r2SCAN with HSE06 band edges run on In3AlN4 in Cm, Al vacancy, in equilibrium with the phases into which the crystal would decompose (remark: further charges may be stable) finished: formation energy with Fermi level in mid gap = 3.95 eV
r2SCAN+rVV10 with HSE06 band edges run on WMoSe₄ in Cmm2, no. 35, Se_{Mo}, at the defect's most favorable μ limit (remark: further charges may be stable) finished: formation energy with Fermi level in mid gap = 2.61 eV
r2SCAN+rVV10 with HSE06 band edges run on ScSiTe3 in P-31m, interstitial H, in the growth that favours it most finished: formation energy with Fermi level in mid gap = 1.59 eV
r2SCAN with HSE06 band edges run on Ge, Sb_{Ge}, at the defect's most favorable μ limit (remark: further charges may be stable) finished: formation energy with Fermi level in mid gap = 0.77 eV